Simulation summary

CuBiOTe in P4/nmm, (100) surface, 6.0 Å film
functional: DFT (PBEsol)
remark: doubtful
work function Φ: 3.64 eV